Computed values

r2SCAN ΔSCF run on InGaZnO4 in P2/m, Li on Zn's site next to W on In's site, Ga and Zn ordered in rows, charge +2, on the In site with 6 O at 2.15 to 2.21 Å, atom: W with 6 O at 1.84 to 2.06 Å, part of the defect (remark: such values missed their lab check, which had only other elements; less sure, as charge may have moved towards the hole) finished: W 4f core-level binding energy shift relative to substitutional W on the Ga site in charge state +3 = -0.68 eV, final-state contribution to the W 4f core-level shift relative to W on the Ga site in charge state +3 = -0.14 eV
PBEsol ΔSCF on r2SCAN geometries run on 2H-tungsten diselenide, point defect Mo(W), 2H polytype, at the measured lattice, charge 0, atom: W with 6 Se at 2.52 to 2.53 Å, 3.3 Å from the defect (remark: such values missed their lab check, which had only other elements) finished: EB(W 4f) − EB(W 4f, perfect crystal) = 0.01 eV
r2SCAN ΔSCF run on 2H-WS2 in P63/mmc, N on S's site next to interstitial H, 2H polytype, at the measured lattice, charge 0, atom: W with 1 N at 2.10 Å and 5 S at 2.40 to 2.41 Å, 2.1 Å from the defect (remark: such values missed their lab check, which had only other elements) finished: EB(W 4f) − EB(W 4f, perfect crystal) = 0.06 eV, initial-state contribution to the W 4f core-level shift relative to the perfect crystal = 0.05 eV, final-state term of the W 4f CLS (referenced to the defect-free bulk) = 0.01 eV